Computed values

With HSE06, we obtain for O incorporated on the N sublattice paired with O incorporated on the N sublattice in wurtzite aluminium nitride in No. 186 (charge +1, spin 1/2, about Cs symmetry, nucleus: Al with 4 N at 1.88 to 1.90 Å, 3.12 Å from the atom with the most spin) (remark: this charge is never the stable one; the isotropic part lacks core polarization) an isotropic component of the aluminum-27 hyperfine interaction of 25.2 MHz and a b(²⁷Al) = (A∥ − A_iso)/2 of 1.51 MHz. Calculations on Y incorporated on the Al sublattice paired with Si incorporated on the Al sublattice in α-aluminium oxide (charge 0, spin 1/2, about C3 symmetry, nucleus: Al with 6 O at 1.79 to 2.00 Å, 3.76 Å from the atom with the most spin, mean of 3 alike) with DD-PBE0 on HSE06 geometries (remark: this charge is never the stable one; the isotropic part lacks core polarization) yield an isotropic component of the aluminum-27 hyperfine interaction of 9.32 MHz and a b(²⁷Al) = (A∥ − A_iso)/2 of 0.91 MHz.